MgSnO<sub>3</sub> (space group P4/mbm, no. 127) / MACE-MPA-0 (machine-learned potential) / average volume per atom 12.2 A^3/atom
NiAuSn<sub>2</sub> (space group P2<sub>1</sub>/m, no. 11) / r2SCAN meta-GGA / average volume per atom 19.1 A^3/atom